DFT results

the aqueous cleavage of the Si-Si bond of SiHF-Si on an edge of a ten-atom silicon cage capped with H, as on a (100) face (a cluster model of silicon), by F⁻ with NH4⁺ (3 extra explicit H2O, [preassociated etchant] = 1 M, associative mechanism) was studied in PBE0-D3(BJ)/SMD//B3LYP-D4 (remark: this method missed its lab check; no saddle was found, so a constrained structure stands in for it; in ωB97M-V/SMD it lies below a neighboring minimum, so is no barrier from that side), where its Gibbs energy change from the separated reactants to transition state 2 (Si–Si bond scission) at 25 °C equals 57.4 kJ mol⁻¹.
Within harmonic transition-state theory on optB88-vdW//rev-vdW-DF2, the surface reaction SiBr3N(CH3)2(ads) → SiBr2N(CH3)2(ads) + Br(ads) on ScSi(010) with mixed Sc/Si termination (c < a < b) (remark: the same calculation in rev-vdW-DF2 missed its lab check on barriers; it probably has a faster way to split; no saddle, as the path falls straight to the products; a reactant or product has no intact minimum; further bonds break past the saddle) is found to have a base-10 logarithm of the per-site reverse rate constant in s⁻¹ at 300 °C and unit coverages of -9.8.
Si (Fd-3m) with Cd on 0.781% of the Si sites (3.9×10²⁰ cm⁻³) (periodic array of neutral dopants, at the undoped r2SCAN lattice, no spin-orbit coupling) was studied in LAK on r2SCAN geometries (remark: not checked against measurements; its carriers are neither clearly free nor bound; the valence band edge is ill-defined), where its calculated centre of gravity of the lowest minority-spin impurity band in the gap above the valence-band edge equals 0.08 eV, its calculated onset of the lowest minority-spin impurity band in the gap relative to E_VBM equals -0.04 eV, its calculated top of the lowest minority-spin impurity-derived gap band above E_v equals 0.57 eV, its filling of the lowest minority-spin dopant-induced band in the energy gap equals 90 %, its Cd character of the lowest minority spin in-gap impurity band equals 21 % and its projection of the lowest minority-spin in-gap impurity band onto the atoms adjacent to Cd equals 35 %.
Within PBEsol on r2SCAN geometries, Ru-site V in amorphous Ru50Zr50 (averaged over sites) (remark: not checked against measurements; a learned potential made the glass; some hops end in hardly any well; sites were chosen for an easy hop of the host's atom) is found to have a vacancy-mediated migration barrier into an adjacent Ru vacancy of 1.33 eV.
Within rev-vdW-DF2, the reaction Ru(Me-amd)2(CO)2(g) + chd(g) → Ru(s) + cyclo[CH2CH2CH2CH2CHCH](g) + 2 CH3NC(CH3)NCH2(g) + 2 CO(g) (Me-amd: N,N'-dimethylacetamidinate, chd: 1,3-cyclohexadiene) (remark: this method missed its lab check, putting depositions too far uphill) is found to have an electronic energy change of the reaction, ΔE of 3.31 eV, a Gibbs free energy change at 200 °C for gaseous reactants and products each at 1 bar of 0.94 eV, a Gibbs free energy change at 300 °C for gaseous reactants and products each at 1 bar of 0.50 eV and a Gibbs free energy change at 400 °C for gaseous reactants and products each at 1 bar of 0.07 eV.
A Zn atom (bonded to 4 O; 3.77 Å from the defect) at interstitial H (charge -1; as H on metal; nearest metals Zn at 1.6 Å, Zn at 1.6 Å, Zn at 2.6 Å, Zn at 2.7 Å and Zn at 2.9 Å) in amorphous oxide of In and Zn in the atomic ratio 1:5 was studied in DFT-r2SCAN (remark: such values missed their lab check; a learned potential made the glass; the structure isn't a minimum in HSE06; usually not the lowest form at this charge; includes a lasting rearrangement of the glass), where its nuclear quadrupole coupling constant C_Q of ⁶⁷Zn equals 34.5 MHz and its EFG asymmetry parameter η equals 0.38.
Within optB86b-vdW, a bilayer of WSiGeN4 (N-Si-N-W-N-Ge-N from the bottom) on WSi2N4 in AbBcBbA BaAcAaB stacking (stacking listed bottom to top, anions in uppercase, layers strained to a common in-plane lattice constant) (remark: not checked against measurements) is found to have a VB edge position relative to E_vac on the upper side of -5.732 eV and a conduction-band minimum (CBM) measured from the upper-surface vacuum level of -3.906 eV.
Si on Al's site next to Si on Al's site in α-Al2O3 [R-3c] (charge +1, spin 1/2, about C1 symmetry, nucleus: O with 1 Si at 1.73 Å and 3 Al at 1.89 to 2.10 Å, 1.73 Å from the atom with the most spin) was studied in DFT-HSE06 (remark: this charge is never the stable one), where its a_iso(¹⁷O) equals -113 MHz, its anisotropic ¹⁷O hyperfine coupling constant b (A∥ = a + 2b) equals -9.26 MHz, its spin-up minus spin-down electron count in the atom's Voronoi cell equals 0.063 electrons, its PAW-sphere s spin population of the atom equals 0.012 electrons and its p contribution to the site's PAW-sphere spin magnetisation equals 0.039 electrons.